PET-OMAD-S (machine-learned potential) gives InAlP2 (P-4m2) (+2% biaxial strain in the (001) plane) a volume of 23.2 Å³ per atom.